DFT results

At the HSE06@PBE level, the scheelite zirconium germanate (001) surface (10.5 Å thick film) shows an EA of 2.91 eV.